According to HISS+SOC, Ta2Ru2RhCo3 in C2/m has a volume per atom of 13.3 Å3/atom. According to CAM-B3LYP, Al2AsSb in R3m (+0.5% uniaxial strain along [11-20]) has a calculated direct band gap of 3.763 eV. At the r2SCAN+D3(BJ)-ATM level, kotulskite (palladium monotelluride) in P63/mmc shows a basal-plane ρλ of 12.93 10⁻¹⁶ Ω m² and a ρλ along the c-axis of 7.147 10⁻¹⁶ Ω m². According to LDA, CoPt2Si6 in P-3m1 (remark: doubtful: it includes the strain energy of another functional's geometry) has an E_form of -0.53 eV/atom. At the PBEsol level, ScHfW4 in F-43m shows a B0 of 216 GPa. According to PBEsol, CsAcOSe in R3m has a lowest q = 0 optical phonon frequency ν_opt (minus sign if imaginary) of 45.56 cm⁻¹, a mean high-frequency relative permittivity of 4.926, a direction-averaged n(0) of 2.219 and a linear birefringence (e-ray index minus o-ray index) of -0.099. According to HSE06, SrLaAgSeTe2 in Cmcm has a lowest q = 0 optical phonon frequency ν_opt (minus sign if imaginary) of 41.38 cm⁻¹. According to RPA@PBEsol, PdZn2 in P-3m1 (remark: doubtful: it includes the strain energy of another functional's geometry) has an E_form of -0.29 eV/atom.